Simulation summary

| crystal | space group | case | method | remark | result |
|---|---|---|---|---|---|
| isolated Ge⁰–Sb⁰ atom pair | - | spin-polarized (unrestricted), lowest state found | scalar-relativistic r2SCAN | spin-contaminated, so the true ground state's may differ | 2M_S at R = 0.6 Å 1 |
| I atom transfer from adsorbed SiCl2I2 to the Si-terminated Mo3Si(110) surface, leaving SiCl2I* | - | - | optB88-vdW//rev-vdW-DF2 | not checked against measurements | reaction energy for separately adsorbed reactants and products -0.42 eV |
| cleavage of the RuFCl–F bond in gas-phase RuF2Cl | - | - | r2SCAN-D4//ωB97X-D3(BJ) | not checked against measurements | bond dissociation energy (BDE) at 0 K 3.69 eV |
| the gas-phase dissociation GaCl3(SMe2) → GaCl3 + Me2S | - | - | B2GP-PLYP-D3(BJ)//ωB97X-D3(BJ) | not checked against measurements | bond dissociation energy (BDE) at 0 K 1.24 eV |
| hydroxylated monoclinic ZrO2(-111), with 4.5 bridging OH per nm² | - | Cl atom (bonded to Mo, and to Zr of the surface; accepting an H bond from O) of intact adsorbed MoO2Cl2, coverage 0.75 per nm² | PBEsol ΔSCF on r2SCAN+rVV10 geometries | not checked against measurements; a bond of the surface opens | Cl 2p3/2 binding energy shift relative to Cl bonded to Mo in gas-phase MoO2Cl2 -3.47 eV |
| gas-phase dissociation NHEt → C2H5 + NH | - | parent molecule: ethylaminyl radical | r2SCAN-D4//ωB97X-D3(BJ) | not checked against measurements | bond dissociation energy (BDE) at 0 K 3.22 eV |
| rutile O2Ti | P4_2/mnm, no. 136 | interstitial K atom (K_i) | DD-RSH-CAM | a lower state may be missing; this method missed its lab check | ε(0/+1) − E_v 3.39 eV; E_c − ε(0/+1) 0.69 eV |
| dehydrated amorphous SiO2 with strained, exposed Si sites and 1.4 free OH/nm² | - | S atom (bonded to H and C, and to Si of the surface) of intact adsorbed EtSH, adsorption density 0.69 nm⁻² | r2SCAN ΔSCF on r2SCAN+rVV10 geometries | not checked against measurements; one small patch, and a learned potential made the glass; the surface is metastable, as it has a lower form; at best metastable, as a reacted form is lower | ΔE_B(S 2p3/2) relative to S bound to H and C in C₂H₅SH(g) 1.73 eV; initial-state part of the S 2p3/2 shift (relative to S bonded to H and C in gaseous EtSH) 2.82 eV; final-state (screening) part of the S 2p3/2 shift (relative to S bonded to H and C in gaseous EtSH) -1.09 eV |
| InGaZnO4 | P2/m | vacancy of Zn next to a vacancy of Zn, Ga and Zn ordered in rows, charge -1, spin 1/2, about C1 symmetry, nucleus: In with 6 O at 2.08 to 2.27 Å, 4.67 Å from the atom with the most spin | r2SCAN on HSE06 geometries | - | indium-115 quadrupole coupling constant eQV_zz/h 230 MHz; site spin magnetisation (Voronoi-cell integration) 0.001 electrons |
| amorphous In-Ga-Zn oxide (In:Ga:Zn = 3:1:2) | - | Ga atom (bonded to 4 O; to 5 O without the defect; 2.29 Å from the defect) at an O vacancy (charge 0; the missing O was bonded to 2 In and 1 Ga; nearest metals In at 1.7 Å, In at 1.9 Å, Ga at 2.3 Å, In at 3.3 Å and In at 3.7 Å) | HSE06 on r2SCAN geometries | such values missed their lab check; a learned potential made the glass; it may ionize in a larger cell; the sign means little, as η is near 1 | ⁷¹Ga quadrupolar coupling constant C_Q -22.9 MHz |
| CH3NC(CH3)NCH(ads) → CH3NC(CH3)NC(ads) + H(ads) on the Cu(111) surface | - | - | r2SCAN+rVV10//rev-vdW-DF2 | the same calculation in rev-vdW-DF2 missed its lab check | activation energy (E_a) relative to the adsorbed reactant state 1.00 eV |
| the reaction MoHCp(CO)3* + O* → MoHCp(CO)2* + CO2* on Mo(110) | - | - | rev-vdW-DF2 | this method puts whole depositions too far uphill | reaction energy for separately adsorbed reactants and products 0.87 eV |